(131) orthorhombic Ta₅B₆ surface (No. 65) by r2SCAN → specific surface energy 2.95 J/m^2
Sr3Zr2O7 (Cmcm) by r2SCAN → ρ 5.21 g/cm3, signed distance to the hull of all other phases (positive above) 12 meV atom⁻¹, atomisation energy per atom 6.53 eV atom⁻¹
tetragonal RhNi₁₅Fe₄ (No. 123) by r2SCAN → G 101 GPa, elastic modulus 263 GPa
L12 CuNi₃ by r2SCAN → atomic volume 10.7 Å³ per atom
orthorhombic Ga₆Co₅Fe (No. 71) by r2SCAN+DMFT at 600 K with a fixed double counting, paramagnetic → band gap of the paramagnetic state from DMFT 0.0 eV, correlation-induced mass enhancement calculated with DMFT 1.46, coefficient of the T-linear electronic heat capacity per formula unit in DMFT 15.3 mJ/(mol K²), largest instantaneous local magnetic moment along one axis from DMFT 1.74 μ_B, largest dynamically screened local magnetic moment along a single axis in the paramagnetic phase (DMFT) 0.29 μ_B
orthorhombic ZnSiN₂ by r2SCAN → energy release (−ΔE) on reactive uptake of O₂ 5.72 eV per molecule, first-step gravimetric O₂ capacity 39.5 %
(010) triclinic Mo₃MgS₄ surface (No. 2) by r2SCAN+rVV10 → VBM depth below vacuum 4.91 eV
PdSn4 (Ccce) by PBEsol → G 26 GPa, elastic modulus 69 GPa
anti-Ruddlesden–Popper Ba4As2O (I4/mmm) by r2SCAN → atomic volume 33.0 Å³ per atom
triclinic SrSiO₃ (No. 2) by derived from the RPA on the volume (on r2SCAN's orbitals) → mass density ρ within the random phase approximation (RPA) 3.86 g/cm3 [experiment: SrSiO3 (hexagonal SrSiO3): density = 3.65 g/cm³ (single crystal)]
Sr3MgTa2O9 (P-3m1), (01-12) surface by r2SCAN (remark: may be polar) → specific surface energy 1.72 J/m^2
rhombohedral NbCr₃S₈ (No. 166) by r2SCAN → ρ 3.71 g/cm3, signed distance to the hull of all other phases (positive above) 111 meV atom⁻¹, atomisation energy per atom 4.24 eV atom⁻¹, D(EF) 0.55 per eV per atom
tetragonal AuLaSb₂ (No. 129) by HSE06 with spin-orbit coupling → decrease in the HSE06 bandgap on including SOC 0.00 eV, band gap calculated using HSE06 without spin–orbit coupling 0.00 eV
Ge3SbTe6 (P21/m) by r2SCAN+D4 → magnetic moment 0.00 μ_B/atom
delafossite GaCuO₂ (No. 166) by r2SCAN → magnetic moment 0.00 μ_B/atom
cubic MgTlF₃ (No. 221) by the RPA on formation and cohesion (on r2SCAN's orbitals) → formation energy E_f at the RPA level -3.03 eV atom⁻¹, E_coh (RPA) 4.18 eV atom⁻¹